Simulation summary

compound  symmetry  case  theory  remark  result
gaseous InMe2F  -  name: fluorodimethylindium  binary-encounter-Bethe (BEB) theory on G0W0 levels//ωB97X-D3(BJ)  this method missed its lab check  peak total electron-impact ionization cross section 11.8 Å²
CH3CH(CH3)OH* → CH3CH(CH2)OH* + H* on Ir(111) precovered with 1.9 hfac nm⁻²  -  1.61 nm² cell, hfac: hexafluoroacetylacetonate  rev-vdW-DF2  this method missed its lab check on clean surfaces' barriers  activation barrier from the adsorbed reactant 0.64 eV
the reaction Mo((CH3)3CN)2(N(CH3)2)2* → Mo((CH3)3CN)2(CH3NCH2)(N(CH3)2)* + H* on Mo(321) precovered with 5.4 CO per nm²  -  1.67 nm² cell  optB88-vdW//rev-vdW-DF2  the same calculation in rev-vdW-DF2 missed its lab check on clean surfaces' barriers; the barrier may be far too high, as the path may not begin at the reactant's lowest pose; the clean surface's value is doubtful  energy of the transition state less that on the clean surface, both relative to the gas 1.57 eV
cubic Sc2O3  Ia-3  Zn migration by the vacancy mechanism, path: the lowest for long-range travel, on Sc's site, paired with a vacancy of Sc, charge -4  HSE  the pair may not be bound; a rival form or path lies close; not checked against measurements  migration volume (positive if pressure raises the barrier) 1.5 Å³; slope of the migration barrier with tensile biaxial strain in the (001) plane (minimum over orientations) -113 meV/%; slope of the migration barrier with tensile biaxial strain in the (001) plane (maximum over orientations) 75 meV/%; slope of the migration barrier with tensile strain under uniaxial stress along [110] (minimum over orientations) -83 meV/%; slope of the migration barrier with tensile strain under uniaxial stress along [110] (maximum over orientations) 64 meV/%
Si dangling bond (backed by one Ge, one O and one Si) with B in place of the Si near the interface of SiO2 on Si0.5Ge0.5(001) strained to Si  -  Si0.5Ge0.5 side of interface 2, d = 0.7 Å  HSE  one site in one model; not checked against measurements  passivation reaction energy (negative if exothermic) exchanging atoms with α-rhombohedral B and Si (Fermi level at mid-gap of Si0.5Ge0.5) -0.53 eV
W2C  P-31m  N bound to the W vacancy, N coordination: 5 W + 2 C  PBEsol on rescaled r2SCAN geometries  not checked against measurements; the lowest interstitial has a host atom off its site, which may take a high barrier to reach; in the undisturbed crystal it would dissolve less, bind to vacancies more strongly and perhaps move faster  binding energy of interstitial N to the vacancy (positive if they attract, without zero-point energy) 0.91 eV; binding energy of interstitial N to the vacancy (positive if they attract, with zero-point energy from r2SCAN) 0.90 eV
the reaction Al(C2H5)3* → Al(C2H5)2* + C2H5* on Al-terminated Al3Ta(110) precovered with 5.0 I per nm²  -  1.4 nm² cell  harmonic transition-state theory on RPBE//rev-vdW-DF2  an adsorbed state may be short-lived; the saddle has no imaginary mode on a rigid slab; may be too fast, as any rise to the separated fragments isn't counted; the reactant is unbound in this method, so this means little  log10 of the forward rate constant in s⁻¹ (200 °C) 3.2; log10 of the forward rate constant in s⁻¹ (300 °C) 4.6; log10 of the forward rate constant in s⁻¹ (400 °C) 5.5
intermediate in the gas-phase exchange of ligands between CoCl2 and Zn(C2H5)2 to give Co(C2H5)Cl and Zn(C2H5)Cl  -  quartet, with both the old and the new bonds  r2SCAN-D4//ωB97X-D3(BJ)  not checked against measurements  enthalpy at 298 K relative to the separated reactants -101.0 kJ/mol